First-principles data

r2SCAN run on TcCo5In2 in No. 139 finished: magnetic moment = 1.19 μ_B/atom
r2SCAN run on Mn2Pt5Ge in No. 65 finished: magnetic moment = 0.00 μ_B/atom
r2SCAN run on YSc2O4 in Cmcm finished: magnetic moment = 0.00 μ_B/atom
HSE06 run on Mg2NbN3 in No. 15 finished: magnetic moment = 0.00 μ_B/atom
r2SCAN run on Pd8Ge2Te in C2/m finished: magnetic moment = 0.00 μ_B/atom
r2SCAN run on La3Cu4Sn4 in No. 71 finished: magnetic moment = 0.00 μ_B/atom
r2SCAN+rVV10 run on Tb7CoI12 in No. 148 (remark: 4f moments left out) finished: magnetic moment = 0.00 μ_B/atom
r2SCAN run on Nb36Ga17C18As in P-6m2 finished: magnetic moment = 0.00 μ_B/atom